r2SCAN+rVV10 predicts that monoclinic C₇H₇NO₆Zn [C2/c, No. 15] has a bulk-to-shear modulus ratio of 1.99, a longitudinal speed of sound of 5.14 km s⁻¹, a transverse speed of sound of 2.82 km s⁻¹, a mean sound velocity v_m of 3.15 km s⁻¹, a Debye temperature θ_D of 449 K and a κ_min of 1.4 W/mK.
r²SCAN predicts that Ca2PdCuSb2 [P-6m2] (remark: metallic, and in good metals electrons carry most of the heat) has a bulk-to-shear modulus ratio of 2.03, a longitudinal speed of sound of 4.17 km s⁻¹, a transverse speed of sound of 2.27 km s⁻¹, a mean sound velocity v_m of 2.54 km s⁻¹, a Debye temperature θ_D of 261 K and a κ_min of 0.58 W/mK.
r²SCAN predicts that tetragonal Ta-Nb-Mn-Ru compound TaNbMnRu [P4mm, No. 99] (remark: metallic, and in good metals electrons carry most of the heat) has a bulk-to-shear modulus ratio of 2.50, a longitudinal speed of sound of 5.70 km s⁻¹, a transverse speed of sound of 2.91 km s⁻¹, a mean sound velocity v_m of 3.26 km s⁻¹, a Debye temperature θ_D of 394 K and a κ_min of 1.1 W/mK.
r²SCAN gives tetragonal Mg-Rh-Sn compound MgRhSn [P4/nmm, No. 129] (remark: metallic, and in good metals electrons carry most of the heat) a bulk-to-shear modulus ratio of 2.90, a longitudinal speed of sound of 4.18 km s⁻¹, a transverse speed of sound of 2.03 km s⁻¹, a mean sound velocity v_m of 2.28 km s⁻¹, a Debye temperature θ_D of 252 K and a κ_min of 0.63 W/mK.
r²SCAN predicts that hexagonal Zr-Co-Au compound Zr₃Co₂Au₃ [P6̄2m, No. 189] (remark: metallic, and in good metals electrons carry most of the heat) has a bulk-to-shear modulus ratio of 2.22, a longitudinal speed of sound of 4.48 km s⁻¹, a transverse speed of sound of 2.38 km s⁻¹, a mean sound velocity v_m of 2.66 km s⁻¹, a Debye temperature θ_D of 306 K and a κ_min of 0.77 W/mK.
r²SCAN predicts that Ag2CuAsS4 [I-4] has a bulk-to-shear modulus ratio of 4.08, a longitudinal speed of sound of 4.23 km s⁻¹, a transverse speed of sound of 1.82 km s⁻¹, a mean sound velocity v_m of 2.06 km s⁻¹, a Debye temperature θ_D of 222 K and a κ_min of 0.58 W/mK.
r²SCAN predicts that tetragonal Cd₂OTe [I4̄2d, No. 122] has a bulk-to-shear modulus ratio of 4.48, a longitudinal speed of sound of 3.66 km s⁻¹, a transverse speed of sound of 1.52 km s⁻¹, a mean sound velocity v_m of 1.72 km s⁻¹, a Debye temperature θ_D of 178 K and a κ_min of 0.45 W/mK.
r²SCAN predicts that monoclinic Ti-Zn-Al compound Ti₆ZnAl₂ [C2/m, No. 12] (remark: metallic, and in good metals electrons carry most of the heat) has a bulk-to-shear modulus ratio of 2.12, a longitudinal speed of sound of 6.51 km s⁻¹, a transverse speed of sound of 3.50 km s⁻¹, a mean sound velocity v_m of 3.91 km s⁻¹, a Debye temperature θ_D of 458 K and a κ_min of 1.2 W/mK.
r²SCAN predicts that tetragonal Ba-Au-In-Sn compound BaAuIn₂Sn [I4mm, No. 107] (remark: metallic, and in good metals electrons carry most of the heat) has a bulk-to-shear modulus ratio of 2.42, a longitudinal speed of sound of 3.15 km s⁻¹, a transverse speed of sound of 1.63 km s⁻¹, a mean sound velocity v_m of 1.82 km s⁻¹, a Debye temperature θ_D of 179 K and a κ_min of 0.39 W/mK.
r²SCAN predicts that rhombohedral Sc-Zr-Nb-Zn compound ScZr₂NbZn₈ [R3m, No. 160] (remark: metallic, and in good metals electrons carry most of the heat) has a bulk-to-shear modulus ratio of 1.66, a longitudinal speed of sound of 5.35 km s⁻¹, a transverse speed of sound of 3.09 km s⁻¹, a mean sound velocity v_m of 3.43 km s⁻¹, a Debye temperature θ_D of 405 K and a κ_min of 1.0 W/mK.
r²SCAN predicts that FeRh2Al3 [P4/mmm] (remark: metallic, and in good metals electrons carry most of the heat) has a bulk-to-shear modulus ratio of 1.59, a longitudinal speed of sound of 6.36 km s⁻¹, a transverse speed of sound of 3.72 km s⁻¹, a mean sound velocity v_m of 4.13 km s⁻¹, a Debye temperature θ_D of 523 K and a κ_min of 1.4 W/mK.
r2SCAN+rVV10 gives monoclinic C₂H₅NaO₆P₂Zn [P2₁/c, No. 14] a bulk-to-shear modulus ratio of 1.67, a longitudinal speed of sound of 5.04 km s⁻¹, a transverse speed of sound of 2.91 km s⁻¹, a mean sound velocity v_m of 3.23 km s⁻¹, a Debye temperature θ_D of 439 K and a κ_min of 1.3 W/mK.
r²SCAN gives cubic Mn-Co-Ru-Al compound MnCoRuAl [F4̄3m, No. 216] (remark: metallic, and in good metals electrons carry most of the heat) a bulk-to-shear modulus ratio of 1.61, a longitudinal speed of sound of 6.45 km s⁻¹, a transverse speed of sound of 3.76 km s⁻¹, a mean sound velocity v_m of 4.17 km s⁻¹, a Debye temperature θ_D of 533 K and a κ_min of 1.4 W/mK.
r²SCAN predicts that NaRu2O4 [Pnma] (remark: metallic, and in good metals electrons carry most of the heat) has a bulk-to-shear modulus ratio of 2.47, a longitudinal speed of sound of 6.44 km s⁻¹, a transverse speed of sound of 3.30 km s⁻¹, a mean sound velocity v_m of 3.70 km s⁻¹, a Debye temperature θ_D of 501 K and a κ_min of 1.5 W/mK.
r²SCAN predicts that monoclinic SrNbF₇ (strontium niobium fluoride) [P2₁/m, No. 11] has a bulk-to-shear modulus ratio of 1.91, a longitudinal speed of sound of 4.74 km s⁻¹, a transverse speed of sound of 2.63 km s⁻¹, a mean sound velocity v_m of 2.93 km s⁻¹, a Debye temperature θ_D of 370 K and a κ_min of 1.0 W/mK.
r²SCAN predicts that Nb6MnIn [Pm-3] (remark: metallic, and in good metals electrons carry most of the heat) has a bulk-to-shear modulus ratio of 1.86, a longitudinal speed of sound of 5.68 km s⁻¹, a transverse speed of sound of 3.18 km s⁻¹, a mean sound velocity v_m of 3.54 km s⁻¹, a Debye temperature θ_D of 402 K and a κ_min of 0.98 W/mK.
r2SCAN+U+rVV10 gives orthorhombic Mo₂O₅ (molybdenum oxide) [Pmmn, No. 59] a bulk-to-shear modulus ratio of 2.59, a longitudinal speed of sound of 6.29 km s⁻¹, a transverse speed of sound of 3.18 km s⁻¹, a mean sound velocity v_m of 3.56 km s⁻¹, a Debye temperature θ_D of 445 K and a κ_min of 1.2 W/mK.
r²SCAN gives orthorhombic Mo-Rh-Pd compound MoRh₂Pd [Pmmn, No. 59] (remark: metallic, and in good metals electrons carry most of the heat) a bulk-to-shear modulus ratio of 2.58, a longitudinal speed of sound of 5.89 km s⁻¹, a transverse speed of sound of 2.98 km s⁻¹, a mean sound velocity v_m of 3.34 km s⁻¹, a Debye temperature θ_D of 410 K and a κ_min of 1.1 W/mK.
r²SCAN gives hexagonal CaAuP (calcium gold phosphide) [P6₃/mmc, No. 194] (remark: metallic, and in good metals electrons carry most of the heat) a bulk-to-shear modulus ratio of 1.98, a longitudinal speed of sound of 4.27 km s⁻¹, a transverse speed of sound of 2.35 km s⁻¹, a mean sound velocity v_m of 2.62 km s⁻¹, a Debye temperature θ_D of 283 K and a κ_min of 0.66 W/mK.
r²SCAN predicts that rhombohedral La₂CuAl₆Si₄ (lanthanum copper aluminum silicide) [R3̄m, No. 166] (remark: metallic, and in good metals electrons carry most of the heat) has a bulk-to-shear modulus ratio of 1.58, a longitudinal speed of sound of 6.35 km s⁻¹, a transverse speed of sound of 3.72 km s⁻¹, a mean sound velocity v_m of 4.13 km s⁻¹, a Debye temperature θ_D of 450 K and a κ_min of 1.0 W/mK.
r²SCAN gives orthorhombic Co-Ru compound CoRu₃ [Pmmn, No. 59] (remark: metallic, and in good metals electrons carry most of the heat) a bulk-to-shear modulus ratio of 1.92, a longitudinal speed of sound of 6.49 km s⁻¹, a transverse speed of sound of 3.60 km s⁻¹, a mean sound velocity v_m of 4.01 km s⁻¹, a Debye temperature θ_D of 510 K and a κ_min of 1.4 W/mK.
r²SCAN gives orthorhombic Ti₃CSb [Cmcm, No. 63] (remark: metallic, and in good metals electrons carry most of the heat) a bulk-to-shear modulus ratio of 1.94, a longitudinal speed of sound of 6.34 km s⁻¹, a transverse speed of sound of 3.50 km s⁻¹, a mean sound velocity v_m of 3.90 km s⁻¹, a Debye temperature θ_D of 468 K and a κ_min of 1.2 W/mK.
r²SCAN gives LiNbO3-type OsLiO₃ a bulk-to-shear modulus ratio of 1.70, a longitudinal speed of sound of 6.06 km s⁻¹, a transverse speed of sound of 3.48 km s⁻¹, a mean sound velocity v_m of 3.87 km s⁻¹, a Debye temperature θ_D of 538 K and a κ_min of 1.6 W/mK.
Experimentally, GaTe (monoclinic, C2/m) has a Debye temperature of 158 K. r2SCAN+rVV10 gives hexagonal GaTe [P6₃/mmc, No. 194] a bulk-to-shear modulus ratio of 1.54, a longitudinal speed of sound of 3.01 km s⁻¹, a transverse speed of sound of 1.78 km s⁻¹, a mean sound velocity v_m of 1.97 km s⁻¹, a Debye temperature θ_D of 188 K and a κ_min of 0.37 W/mK.